First-principles data

Within r²SCAN+U, BiMnGeO5 (C2/c) is found to have a site-averaged Mn spin moment (incl. induced contributions) of 4 Bohr magnetons. Within r2SCAN, yttrium cobalt germanide (Y2Co3Ge) (R-3m) is found to have a site-averaged Co spin moment (incl. induced contributions) of 1.24 Bohr magnetons. Within r²SCAN+rVV10, GdSBr (P2_1/c) is found to have a site-averaged Gd spin moment (incl. induced contributions) of 7 Bohr magnetons. Within r2SCAN, potassium rhenium fluoride (K3ReF8) (P6_3mc) is found to have a site-averaged Re spin moment (incl. induced contributions) of 2 Bohr magnetons.